- SrLa7Cr4Ru4O24 (#1), transition: Curie: r2SCAN fit to orders, Monte Carlo Curie temperature TC by total-energy mapping 245 K